At the DFT (PBEsol) level, a fluorine atom occupying a carbon lattice site in TaMoCN in R3m (1 in 7) shows a cell length a of 3.121 Å, a cell length c of 15.24 Å, an average distance from the dopant site to its 6 nearest neighbors of 2.498 Å and a relative change in volume per atom of 0.633 %.